First-principles data

DFT-r2SCAN gives an In atom (bonded to 6 O; 3.62 Å from the defect) at interstitial H (charge -1; as H on metal; nearest metals In at 1.8 Å, In at 2.0 Å, Zn at 2.9 Å, Zn at 3.1 Å and In at 3.4 Å) in non-crystalline In-Zn oxide of metal composition In:Zn = 2:1 (remark: such values missed their lab check, which had only other elements; a learned potential made the glass; usually not the lowest form at this charge) a ¹¹⁵In nuclear quadrupole coupling constant (C_Q) of -192 MHz and an electric field gradient asymmetry parameter of 0.79.
DFT-r2SCAN predicts that an In atom (bonded to 6 O; 2.09 Å from the defect) at an O vacancy (charge +2; the missing O was bonded to 3 In; nearest metals In at 1.9 Å, In at 2.1 Å, In at 3.0 Å, In at 3.6 Å and In at 3.7 Å) in amorphous In-Zn oxide (In:Zn = 5:1) (remark: such values missed their lab check, which had only other elements; a learned potential made the glass; includes a lasting rearrangement of the glass) has a ¹¹⁵In nuclear quadrupole coupling constant (C_Q) of 177 MHz and an electric field gradient asymmetry parameter of 0.48.
r²SCAN with semicore states predicts that an In atom (bonded to 6 O at 2.09 to 2.26 Å) in a-In–Ga–Zn–O with cation ratio In:Ga:Zn = 3:1:1 (quenched sample no. 7, free of defects) (remark: such values missed their lab check, which had only other elements; a learned potential made the glass) has a ¹¹⁵In nuclear quadrupole coupling constant (C_Q) of -138 MHz.
DFT-r2SCAN gives an In atom (bonded to 5 O; 3.47 Å from the defect) at interstitial H (charge -1; as H on metal; nearest metals In at 1.8 Å, Ga at 2.5 Å, Zn at 2.7 Å, In at 3.0 Å and Ga at 3.1 Å) in amorphous In-Ga-Zn oxide (In:Ga:Zn = 3:2:1) (remark: such values missed their lab check, which had only other elements; a learned potential made the glass; usually not the lowest form at this charge) a ¹¹⁵In nuclear quadrupole coupling constant (C_Q) of 260 MHz and an electric field gradient asymmetry parameter of 0.48.
LAK on r²SCAN geometries gives an In atom (bonded to 5 O; to 6 O without the defect; 3.16 Å from the defect) at interstitial H (charge -1; as a hydroxyl; nearest metals Ga at 2.7 Å, Zn at 2.7 Å, In at 2.8 Å, In at 3.0 Å and In at 3.2 Å) in a-In–Ga–Zn–O with cation ratio In:Ga:Zn = 10:1:1 (remark: such values missed their lab check, which had only other elements; a learned potential made the glass; it may ionize in a larger cell; metals trap two of the electrons, and in HSE06 such forms are almost never as stable as charge +1; includes a lasting rearrangement of the glass) a ¹¹⁵In nuclear quadrupole coupling constant (C_Q) of 207 MHz.
DFT-r2SCAN predicts that an In atom (bonded to 5 O; 2.95 Å from the defect) at an O vacancy (charge 0; the missing O was bonded to 1 In and 2 Ga; nearest metals Ga at 1.7 Å, Ga at 2.0 Å, In at 2.4 Å, In at 2.9 Å and Ga at 3.7 Å) in amorphous In-Ga oxide (In:Ga = 2:1) (remark: such values missed their lab check, which had only other elements; a learned potential made the glass; it may ionize in a larger cell; the sign means little, as η is near 1) has a ¹¹⁵In nuclear quadrupole coupling constant (C_Q) of 241 MHz and an electric field gradient asymmetry parameter of 0.96.